{"compound": "monoclinic Cu2FeSc8", "space_group": "C2/m", "method": "r2SCAN+rVV10", "maximum local magnetic moment [μB]": 1.06, "saturation magnetization [T]": 0.00, "magnitude of the spin polarisation P at the Fermi energy [%]": 0.00, "energy by which FM order is favored over the best competing order [meV per magnetic atom]": -5}